First-principles data

Q: What does r²SCAN+D4 give for Au2 Te6 Ti1 [P$\bar{3}$m1, trigonal]?
A: The K$_{0}$ is 39 GPa.

Q: What does r²SCAN+rVV10 give for CsCl-type rubidium bromide?
A: The K$_{0}$ is 20 GPa.
In the lab, RbBr (Pm-3m) shows a bulk modulus of 14.8 GPa (CsCl structure, high-pressure phase, equation-of-state fit extrapolated to zero pressure, high-pressure X-ray diffraction).